DFT results

Calculations on a Naᵢ center in diamond (carbon) (defect charge of -1) with r2SCAN yield a sodium–carbon distance for the 2 closest carbon neighbors of 1.74 Å, a k_stretch(Na–C) for the 2 nearest C atoms of 27.7 eV/Å², an interatomic distance r(Na–C) to the 3rd through 4th closest C atoms of 1.82 Å, a Na–C stretching force constant for the 3rd to 4th nearest C atoms of 20.2 eV/Å², a distance between Na and its 5th closest C neighbour of 1.85 Å and a k_stretch(Na–C) for the 5th nearest C of 21.8 eV/Å².